First-principles data

optB88-vdW run on VB [Pnma], on the lattice of MnB finished: theoretical band gap = 0.00 eV; vs observed: unstrained VB (Cmcm): band gap 0 eV (metallic, no gap)
DFT (PBEsol) run on rubidium hexabromostannate (Rb2SnBr6) [I4/m, no. 87] finished: volume = 33.4 Å³/atom
DFT (PBEsol) run on VPdGa [P-62m, no. 189] finished: transverse speed of sound in a polycrystal = 2.560 km/s, elastic Debye temperature = 356.0 K
r²SCAN+D3(BJ) run on Sb2S2Te [R-3m, no. 166] finished: volume = 26.8 Å³/atom
HSE06 hybrid DFT run on potassium dititanate (K2Ti2O5) [C2/m, no. 12] (remark: doubtful: it includes the strain energy of another functional's geometry) finished: energy of formation = -2.79 eV/atom
LDA+U run on AgCuAl2O4 [P-6m2, no. 187] finished: mean electron mass = 0.61 m_e
r2SCAN meta-GGA run on Be2Cd3S3Te2 [R3m, no. 160] finished: hole mass (harmonic mean over directions) = 0.383 m_e
HSE06 hybrid DFT run on thallium hexafluoroantimonate (TlSbF6) [R-3m, no. 166] finished: theoretical band gap = 5.63 eV
r2SCAN meta-GGA run on Y2Ga2Se [R-3m, no. 166] finished: density of states within about 0.2 eV of the Fermi level = 0.216 states/eV per atom, Drude plasma energy (mean over directions) = 2.838 eV, Drude plasma energy (in the basal plane) = 2.599 eV, Drude plasma energy (along c) = 3.263 eV, resistivity times mean free path, ρλ (mean over directions) = 38.38 10⁻¹⁶ Ω m², resistivity times mean free path, ρλ (in the basal plane) = 46.16 10⁻¹⁶ Ω m²
HSE06 hybrid DFT run on ordered Cd0.25Hg0.25Zn0.5Te0.75Se0.25 [Cm, no. 8] finished: volume = 30.5 Å³/atom
DFT (PBEsol) run on ordered SrAl0.5In1.5 [Cm, no. 8] finished: density of states within about 0.2 eV of the Fermi level = 0.359 states/eV per atom, shear modulus (Hill average) = 26.07 GPa, Young's modulus (Hill average) = 64.88 GPa, Drude plasma energy (mean over directions) = 2.978 eV, resistivity times mean free path, ρλ (mean over directions) = 32.32 10⁻¹⁶ Ω m², Poisson's ratio (Hill average) = 0.244
HSE06 hybrid DFT run on tetragonal scheelite BiVO4 [I41/a], +3% biaxial strain in the (110) plane finished: theoretical band gap = 3.54 eV
MS0 run on YRuGa [P-62m] finished: energy of formation = -0.54 eV/atom
AM05 run on Ba4ZnAu [P4/mmm, no. 123] finished: density of states within about 0.4 eV of the Fermi level = 1.317 states/eV per atom
DFT (PBEsol) run on RaZrO3 [Pm-3m, no. 221] finished: static permittivity = 53.4
DFT (PBEsol) run on CrFeCoSn [F-43m] (remark: doubtful) finished: volume = 13.1 Å³/atom
MACE-MPA-0 (machine-learned potential) run on B2NP [P3m1, no. 156], -1.5% biaxial strain parallel to (11-20) finished: energy relative to the unstrained cell = 5.082 meV/atom, mean in-plane stress, positive in tension = -5.961 GPa
r2SCAN meta-GGA run on Pb3CdSn2S6 [Amm2, no. 38] finished: volume = 25.3 Å³/atom
MACE-MPA-0+D3(BJ) (machine-learned potential) run on RbCdSb [P6_3/mmc, no. 194] finished: energy of formation = -0.34 eV/atom
r2SCAN meta-GGA run on CsRbLi2Zn2O4 [C222] finished: mean distance from Cs to its 22 nearest neighbours = 3.404 Å
r²SCAN+D4 run on Ca4SbTe2Cl [I4/mmm, no. 139] finished: hole mass (harmonic mean over directions) = 0.610 m_e
r2SCAN meta-GGA run on La3CuSnSe7 [P63], +2.4% biaxial strain in the (0001) plane finished: static permittivity = 17.9
AM05 run on TiPd2 [I4/mmm, no. 139], -3% uniaxial strain parallel to [001] finished: lowest optical phonon at the zone centre (negative if imaginary) = 148.8 cm⁻¹
DFT (PBEsol) run on PrFeSi [P4/nmm] finished: density = 7.124 g/cm³, mean distance to the nearest neighbour = 2.503 Å, lattice constant a = 3.987 Å, lattice constant c = 6.594 Å, mean distance from the Fe site to its 4 nearest neighbours = 2.305 Å; vs observed: a = 4.072, c = 6.927 Å (PbFCl type)
r2SCAN meta-GGA run on CdAlAsSe [R3m, no. 160] finished: lattice constant a = 4.120 Å, lattice constant c = 20.74 Å, density = 4.793 g/cm³, mean distance to the nearest neighbour = 2.482 Å, shortest distance from Se to its first shell of neighbours = 2.419 Å, longest distance from Se to its first shell of neighbours = 2.651 Å
r2SCAN meta-GGA run on SnCd2SSe2 [P3m1, no. 156] (remark: without LO-TO splitting) finished: top optical phonon = 213 cm-1
r2SCAN meta-GGA run on PdWP2 [P6_3/mmc, no. 194] finished: energy of formation = -0.41 eV/atom
DD-r²SCANH+SOC run on InGa3Te2Se2 [R3m], -1% biaxial strain in the (0001) plane finished: theoretical smallest direct gap = 0.917 eV
PET-OMAD-S (machine-learned potential) run on ordered Ga0.5Al0.5As0.25P0.5Sb0.25 [Cmm2, no. 35] finished: bulk modulus = 67 GPa
HSE06 hybrid DFT run on InGa2AlAs4 [Amm2], -3% uniaxial strain along [100] finished: longest distance from Ga to its first shell of neighbours = 2.508 Å, mean transverse strain = 0.700 %
PBEsol+SOC run on MgPtCuTl [F-43m] finished: density of states within about 0.2 eV of the Fermi level = 0.313 states/eV per atom, mean Fermi velocity = 10.38 10⁵ m/s, elastic constant C11 = 114.1 GPa, elastic constant C12 = 119.2 GPa, elastic constant C44 = 55.61 GPa
MACE-MPA-0 (machine-learned potential) run on LaTaO4 [Cmc21] finished: energy of formation = -3.43 eV/atom